First-principles data

We ran hybrid DFT (HSE06) on an In vacancy with added 3 H near the interface of amorphous Al2O3 on bixbyite In2O3(001) (3.7 Å into the bixbyite In2O3 from interface 1) (remark: one site in one model; shallow levels aren't counted) and found that its energetically favoured defect charge with the Fermi level at the VB edge of bixbyite-type In2O3 is 1 e and its charge state of lowest formation energy with E_F at the CBM of In2O3 in the bixbyite structure is 0.00 e.